First-principles data

YRhTe (F-43m)
functional: HSE06 hybrid DFT
calculated minimum direct band gap: 0.89 eV